gas-phase protolytic ligand exchange Si(CH3)2(N(CH3)2)(OCH3) + CH3OH → Si(CH3)(N(CH3)2)(OCH3)2 + CH4 by PBE0-D3(BJ)//ωB97X-D3(BJ) => 298 K reaction enthalpy -112.1 kJ/mol
polar orthorhombic (Pca21) ZrO2 with Lu on 6.25% of the cation sites and compensating vacancies on 1.56% of the O sites, biaxially strained (+2%) (111) film, single Zr30Lu2O63 SQS, coherent polarization reversal by exchange of the polar and nonpolar spacer layers by r²SCAN+rVV10 (remark: this method missed its lab check; real films switch at far lower fields) => forward-switching intrinsic E_c, from the steepest gradient of the energy–polarization path 5.1 MV/cm, intrinsic E_c from the steepest slope of the path (backward) 4.0 MV/cm
bare Cu2O(111) surface, Al atom (in CH3AlCl; bonded to C and Cl, and to 2 O of the surface) of reacted AlMe2Cl (split into CH3AlCl (on Cu and O) and CH3O (with O from the slab, with no bond to the surface)), θ = 0.81 nm⁻² by PBEsol ΔSCF on r²SCAN+rVV10 geometries (remark: not checked against measurements; another termination may be more stable; the surface is metastable, as it has a lower form; other products may be lower) => ΔE_B(Al 2p3/2) relative to gaseous Me2AlCl (reference Al bound to 2 C and Cl) -1.13 eV
beta-trisilicon tetranitride (P6_3/m, no. 176), substitutional rhenium impurity at the silicon site (Re_Si), charge +1, spin 1, about Cs symmetry, nucleus: N with 2 Si at 1.73 to 1.74 Å and 1 Re at 1.90 Å, 1.9 Å from the atom with the most spin, mean of 2 alike by PBEsol on HSE06 geometries => isotropic ¹⁴N hfcc -1.01 MHz, ¹⁴N anisotropic hyperfine constant b (A∥ = a + 2b) 2.85 MHz, ¹⁴N quadrupole coupling constant e²qQ/h -1.46 MHz, net spin within the atom's Voronoi cell 0.160 electrons
Ru(chd)(CO)3/O3 thermal ALD process for Ru on Ru(10-15), doses: 10 Pa for 2 s then 100 Pa for 10 s, with 5 s purges, chd: 1,3-cyclohexadiene by a mean-field microkinetic model on RPBE//rev-vdW-DF2 (worse than guessing on published processes) (remark: this model missed its lab check; every site acts as a step edge in the model; the precursor already loosens a ligand as it lands; the model has no sink for the precursor's carbon, so any that stays limits growth; saturation is unsure, as dense layers rebuild the surface; no growth of Ru, with solid RuO2 favoured; that may be false, as this functional puts deposition too far uphill) => net Ru gain per ALD cycle at a substrate temperature of 100 °C 0.00 atoms/nm²
beta-gallium sesquioxide, substitutional tin impurity at the gallium site complexed with an oxygen vacancy (Sn_Ga–V_O), Ga site of CN 6 (mean Ga–O 2.00 Å) plus O site of CN 4 (mean O–Ga 2.01 Å), net spin 1 μB at charge +2, 0 μB at charge +1, metastable at charges +2 and +1 by HISS (remark: one charge is never the lowest (negative U); the pair isn't bound at some charges; the host also self-traps holes; such barriers missed their lab check, and real ones can be far lower) => classical barrier for hole capture at charge state +1 (configuration-coordinate diagram) 0.61 eV, Marcus activation energy for hole capture by the defect in charge state +1 0.58 eV
hydroxylated monoclinic HfO2(-111) surface bearing 2.3 terminal OH and 2.3 bridging OH per nm², reaction O-H* + BBr3 → O-BBr2* + HBr (first ligand exchange), periodic cell with a 1.31 nm² cross section by r²SCAN+rVV10 (remark: this method missed its lab check on barriers; a higher saddle may lie on the way; a lower path may exist; the products lie above the transition state; the saddle covers only a later part of the step) => forward activation energy E_a (from the initial state) 0.51 eV, TS energy relative to isolated reactants -2.18 eV
HfO2/SiO2 on Si(110), Hf atom (bonded to 5 O at 2.00 to 2.18 Å and 1 H at 2.04 Å; bonded to the added H; 4.0 Å into the amorphous HfO2 from the SiO2/HfO2 interface nearest the channel's lower face) at interstitial H (charge -1; 3.7 Å into the amorphous HfO2 from the SiO2/HfO2 interface nearest the channel's lower face) in a stack by HSE06 ΔSCF (remark: atoms' shifts narrowly missed their lab check; one small model of the interface; includes a wider rearrangement of the stack; a final state kept from drawing electrons into an empty level; the frozen core made Hf's shifts 21% too large in test molecules) => ΔBE(Hf 4f) vs. the interior mean of defect-free amorphous HfO2 -0.29 eV
amorphous multicomponent oxide with In, Ga and Zn cations in a mole ratio of 1:2:1, O atom (bonded to 1 In and 2 Ga; 3.83 Å from the defect) at an O vacancy holding two H (charge +2; as one H on metal and a hydroxyl; the missing O was bonded to 2 Ga and 1 Zn; nearest metals Ga at 1.6 Å, Zn at 2.7 Å, Ga at 2.8 Å, Ga at 2.8 Å and Ga at 3.1 Å) by HSE06 on r²SCAN geometries (remark: such values missed their lab check; a learned potential made the glass; the sign means little, as η is near 1) => ¹⁷O C_Q 4.56 MHz
ZrN(100) from a bare start, with 1.2 N per nm² substituted, each by 3 F, lateral cell area of 0.84 nm² by r²SCAN+rVV10 (remark: from a provisional projection) => ⟨ICOHP⟩ of intact Zr–N back bonds, before modification, surface Zr sites taking up 1 added F -3.71 eV, final-state average ICOHP of the unbroken back bonds to N of surface Zr atoms having 1 added F neighbours -3.47 eV
Ta2AlC (P6_3/mmc, no. 194), platinum diffusion via vacancies, on the Al sublattice, in a pair with one Al vacancy by optB86b-vdW on r²SCAN geometries (remark: not checked against measurements) => solute–vacancy binding energy (positive = attractive) -0.14 eV
alpha-quartz SiO2 (P3221), Hf on Si's site next to S on O's site, charge +1, spin 1/2, about C1 symmetry, nucleus: Hf with 5 O at 1.89 to 2.54 Å and 1 S at 2.74 Å, part of the defect, 2.74 Å from the atom with the most spin by DD-PBE0 on HSE06 geometries (remark: the isotropic part lacks core polarization) => isotropic hyperfine coupling constant of ¹⁷⁷Hf -16.3 MHz, ¹⁷⁷Hf anisotropic hyperfine parameter b (A∥ = a + 2b) -0.43 MHz
V_N + H near the Si2N2O/Si(001) interface, in the silicon, 0.2 Å away from interface 1 by r2SCAN (remark: one site in one model; the defect moves or rebonds away from this site; this method missed its lab check) => r(Si-H) at charge 0 1.480 Å, harmonic Si–H stretching wavenumber in charge state 0 2248 cm⁻¹, anharmonic Si-H stretch wavenumber, charge state 0 2194 cm⁻¹, Si-D stretch frequency in the harmonic approximation, charge state 0 1617 cm⁻¹, anharmonic Si–D stretching-mode wavenumber (q = 0) 1589 cm⁻¹
pristine monoclinic ZrO2(-111), etch step F2(g) → F (on 1 O and 1 Zr) + F (on 1 Zr), with the surface's Zr-O parted (F2 breaking its F-F bond), periodic slab with a lateral area of 1.33 nm² by rev-vdW-DF2//r²SCAN+rVV10 (remark: not checked against measurements) => reaction energy from separated reactants to product -2.26 eV
amorphous InGaZnO4 (cooled at 270 K/ps), H that isn't a hydroxyl's at an O vacancy holding one H (charge 0; with one electron trapped on metals) by LAK on r²SCAN geometries (remark: not checked against measurements; a learned potential made the glass; such forms are almost never the stable ones; some sites may ionize in a larger cell; some sites aren't minima in HSE06; some sites have a separate and much higher structure than the next lower charge's) => mean isotropic hyperfine coupling constant of ¹H over the 4 sites bonded to 2 Zn 38 MHz
the aqueous cleavage of the Si-O bond of Si(OH)3-OH by water (helped by NH4⁺), 3 further explicit waters, etchant at 1 mol/L, associative path by ωB97M-V/SMD//B3LYP-D4 (remark: this method missed its lab check; the change with temperature is unreliable) => effective activation Gibbs energy at 80 °C (maximum rise above the lowest preceding minimum, reactants included) 103.6 kJ/mol, log10(k_Eyring/s⁻¹) per bond at 80 °C with 1 mol/L etchant -2.5